First-principles data

Within r2SCAN+U and HSE06, Ba3Fe2TiO9 (space group P63mc, No. 186) is found to have a highest polar LO phonon frequency of 775 cm-1.
ordered BeSe0.5S0.5 (space group I-42d, No. 122) (at T = 300 K) was studied in r²SCAN, where its wavenumber below which modes carry 50% of the heat in a polycrystal with 100 nm grains equals 115 cm-1 and its wavenumber below which modes carry 90% of the heat in a polycrystal with 100 nm grains equals 239 cm-1.